First-principles data

We ran r²SCAN+rVV10 on a substrate-free Hf0.5Zr0.5O2 film 6 cation layers thick, cut parallel to the (100) plane of the non-polar Pbcn crystal (hkl for a 4.9 × 5.7 × 5.2 Å cell, Hf/Zr planes alternating, 1 × (O → 2 F) per face per 30 Å²) (remark: not checked against measurements) and found that its in-plane surface stress τ in the direction of the 5.21 Å cell vector (positive in tension) is -0.83 N/m, its tension-positive surface stress at right angles to the cell's 5.21 Å side is 0.19 N/m and its absolute shear surface stress along the 5.21 Å lattice vector is 0.54 N/m.